Simulation summary

We ran transition-state theory on r2SCAN+rVV10 on the reaction [C2H2N3]* + Mo(CO)6 → [C2H2N3]Mo(CO)5* + CO at a full inhibitor layer of 1,2,4-triazole (bound by triazole + OH* → C2H2N3* + H2O; 3.4 per nm²), less one molecule per cell, on amorphous SiO<sub>2</sub> with 4.1 OH per 100 Å² of surface (lateral cell area 1.45 nm², under 10 Pa of gas) (remark: not checked against measurements; from a constrained structure, not a true saddle; one patch of a glass that a learned potential made; the slab has a lower form; with estimated vibrations) and found that its activation energy for reaction out of the adsorbed state from the Arrhenius equation at 250 °C is 1.38 eV, its log10(ν / s⁻¹) of the reaction out of the adsorbed state at 250 °C is 12.1, its decadic logarithm of the rate coefficient in s⁻¹ for reaction out of the adsorbed state at 250 °C is -1.2, its log10(k<sub>rev</sub>/s⁻¹) at 250 °C is 4.1 and its log10 of the reaction probability per impingement at T = 250 °C is -12.1.
When the reaction N-H* + Hf(OtBu)4 → N-Hf(OtBu)3* + tBuOH (Hf(OtBu)4 = tetrakis(tert-butoxo)hafnium) at a full inhibitor layer of butanal (bound by butanal → C4H8O*; 0.9 per nm²) on a-Si<sub>3</sub>N<sub>4</sub> with an areal density of 4.3 per nm² for NH<sub>2</sub> and 4.3 per nm² for NH (lateral cell area 1.16 nm², under 10 Pa of gas) is calculated with transition-state theory on HSE06-D3(BJ)//r2SCAN+rVV10 (remark: not checked against measurements; an unconfirmed saddle; crowded by its periodic images; its edge-sharing tetrahedra may be unusually reactive; one patch of a glass that a learned potential made; the slab has a lower form; with estimated vibrations), the activation energy for reaction out of the adsorbed state from the Arrhenius equation at 250 °C is 0.61 eV and the decadic logarithm of the rate coefficient in s⁻¹ for reaction out of the adsorbed state at 250 °C is 4.0.
When the reaction Ru(tmm)(CO)3 → C7H5O3Ru* + H* (by C-H scission; Ru(tmm)(CO)3 = tricarbonyl(trimethylenemethane)ruthenium) at a full inhibitor layer of pivalic acid (bound by tBuCOOH → C5H9O2* + ½ H2; 3.8 per nm²) on clean Ru(0001) surface (lateral cell area 1.57 nm², under 10 Pa of gas) is calculated with transition-state theory on r2SCAN+rVV10 (remark: not checked against measurements; from a constrained structure, not a true saddle; the inhibitors move aside, over an unknown barrier; the top may be a constrained point on the way into the layer; with estimated vibrations), the activation energy for reaction out of the adsorbed state from the Arrhenius equation at 250 °C is 1.66 eV, the log10(ν / s⁻¹) of the reaction out of the adsorbed state at 250 °C is 12.1, the decadic logarithm of the rate coefficient in s⁻¹ for reaction out of the adsorbed state at 250 °C is -4.0, the log10(k<sub>rev</sub>/s⁻¹) at 250 °C is -0.6 and the log10 of the reaction probability per impingement at T = 250 °C is -16.7.